Calculated properties

monoclinic MoSeTe in C2/m, No. 12 was studied in optB86b-vdW, where its mean electron mass equals 0.56 m_e. Zr3Si3N8 in Pm was studied in r2SCAN (remark: doubtful), where its mean electron mass equals 0.98 m_e. Within PBEsol, Cd4ZnS3Se2 in Cm is found to have a mean electron mass of 0.09 m_e. Within r²SCAN+rVV10, rhombohedral Bi2Te3 in R-3m, No. 166 is found to have a mean electron mass of 0.12 m_e. In experiments on it, the electron mass is 0.58 m_e (tetradymite, density-of-states). Sr2ScTaO6 in Fm-3m was studied in PBEsol, where its mean electron mass equals 0.53 m_e. Within PBE, orthorhombic HgPdCs2I5Cl in Fmm2, No. 42 is found to have a mean electron mass of 0.58 m_e. monoclinic ordered Ga0.8Al0.2P0.6Sb0.4 in Cm, No. 8 was studied in LDA, where its mean electron mass equals 0.23 m_e. Within PBE, monoclinic SnHfGe3SiN8 in Pm, No. 6 is found to have a mean electron mass of 0.29 m_e. Within LDA, monoclinic Bi2Hg3S2Cl8 in C2/m, No. 12 (remark: doubtful) is found to have a mean electron mass of 1.64 m_e. orthorhombic Zr2HfCaBa2O9 in Amm2, No. 38 was studied in PBE, where its mean electron mass equals 0.61 m_e. Within WC, monoclinic Nb2Y5LaO14 in C2/m, No. 12 (remark: doubtful) is found to have a mean electron mass of 1.74 m_e. monoclinic ZrHf2SSe5 in Cm, No. 8 was studied in LDA (remark: doubtful), where its mean electron mass equals 0.47 m_e.